Simulation summary

According to PBEsol, Ga2In2Mg [P4/mbm] (remark: without LO-TO splitting) has a highest optical phonon frequency at Γ of 213 cm⁻¹.
At the SevenNet-0 (machine-learned potential) level, Pt2TiScCa [I-4m2] (remark: without LO-TO splitting) shows a highest optical phonon frequency at Γ of 225 cm⁻¹.
At the PBEsol level, ZnRu5Nb4 [P4/mmm] (remark: without LO-TO splitting) shows a highest optical phonon frequency at Γ of 241 cm⁻¹.
According to PET-OMat-S (machine-learned potential), Al3Ni2IrY3 [P-62m] (remark: without LO-TO splitting) has a highest optical phonon frequency at Γ of 299 cm⁻¹.
According to PBEsol, Sn2Pb3S3Se2 [I4mm] (remark: without LO-TO splitting) has a highest optical phonon frequency at Γ of 205 cm⁻¹.
At the PBEsol level, Cu5Ta [P4/mmm] (remark: without LO-TO splitting) shows a highest optical phonon frequency at Γ of 254 cm⁻¹.
According to SevenNet-l3i5 (machine-learned potential), AlGa3As2Sb2 [Cm] (remark: without LO-TO splitting) has a highest optical phonon frequency at Γ of 315 cm⁻¹.
According to PBEsol, CuNi3Ti2 [P-3m1] (remark: without LO-TO splitting) has a highest optical phonon frequency at Γ of 274 cm⁻¹.
According to PET-OMAD-S (machine-learned potential), Pt2PdIn4 [R-3m] (remark: without LO-TO splitting) has a highest optical phonon frequency at Γ of 178 cm⁻¹.
At the PET-MAD-S 1.6 (machine-learned potential) level, GaV2C [R-3m] (remark: without LO-TO splitting) shows a highest optical phonon frequency at Γ of 699 cm⁻¹.
At the r2SCAN level, manganese diantimonide (MnSb2) [Pa-3] (remark: without LO-TO splitting) shows a highest optical phonon frequency at Γ of 214 cm⁻¹.
According to PET-OMat-S (machine-learned potential), Ga3La [C2/m] (remark: without LO-TO splitting) has a highest optical phonon frequency at Γ of 224 cm⁻¹.